formula, space group, functional, optical reflectivity R at 450 nm [%], optical reflectivity R at 550 nm [%], optical reflectivity R at 633 nm [%], optical reflectivity R at 650 nm [%]
La6Ru2Sn, C2/m, r²SCAN, 54, 54, 56, 56
ZrTiCN, R3m, r²SCAN, 33, 24, 22, 24
Sc2RuGa, P4/mmm, r²SCAN, 49, 50, 55, 56
Sr2CuN, Cmcm, r²SCAN, 37, 42, 45, 46
CaIr, P63/mmc, r²SCAN, 44, 42, 37, 36
BaAg5In2, Immm, r²SCAN, 67, 77, 79, 78
Y2Au4In3, P-3m1, r²SCAN, 62, 72, 75, 75
La2Ru2B2C, C2/m, r²SCAN, 45, 43, 43, 44
ScRhIr6, Fm-3m, r²SCAN, 70, 74, 74, 74
Ba3Pt4In2, C2/m, r²SCAN, 45, 43, 45, 45
MnRh2O6, P42/mnm, r2SCAN+U, 32, 32, 35, 35
La2Pd15Au2, R-3m, r²SCAN, 55, 56, 56, 56
Cu2AgGa8, C2/m, r²SCAN, 79, 79, 79, 79
NiPdGe, P-62m, r²SCAN, 49, 52, 54, 55
Ba3Sr2Al5Sn, P-6m2, r²SCAN, 49, 50, 51, 50
SrMg2Ir2B, P4/mmm, r²SCAN, 36, 31, 45, 46